Computed values

Q: What does PET-MAD-S 1.6 (machine-learned potential) give for ZnMgO₂ (Pmn2₁)?
A: The cell volume per atom is 11.8 A^3/atom.

Task: estimate the PBE result for a (11-20)-oriented surface of LaCsNF (R3m) (7.7 Å film).
Answer: electron affinity (EA) 1.23 eV

Task: estimate the PBEsol result for an arsenic atom occupying a germanium lattice site (9-fold site) in Pd₆Ge₂Si (P3) (1 in 6).
Answer: mean density of states in a window of roughly ±0.4 eV centred on EF 0.190 states/eV per atom

Q: What does PBE give for a (110) slab of In₂TeSe (about 9 Å thick ({100} on the underlying cubic axes), with La for the outermost In)?
A: The mean density of states in a window of roughly ±0.2 eV centred on EF is 0.333 states/eV per atom.